DFT results

crystal  space group  method  enthalpy of formation [eV/atom]
SnHg3Se3Te  Amm2  MACE-MPA-0 (machine-learned potential)  -0.16
Ni11Si5  Pm-3m  DFT (PBEsol)  -0.46